Simulation summary

* ordered In₀.₂₅Sc₀.₇₅N (#187): GGA-PBE mean electron effective mass 0.24 m_e
* NaLi3H4 (Pmmm): GGA-PBEsol mean electron effective mass 0.36 m_e
* YInO₃ (#155): vdW-DF-cx mean electron effective mass 0.32 m_e
* Sc2O3 (C2/m): GGA-PBEsol mean electron effective mass 2.46 m_e